Calculated properties

With DFT-r2SCAN, we obtain for TlInBi₂O₈ in C2/m (remark: doubtful: the cell and its end members may not have kept one structure) a ΔE_mix vs. Cmcm InBiO₄ and Cmcm TlBiO₄ of 97.99 meV per atom.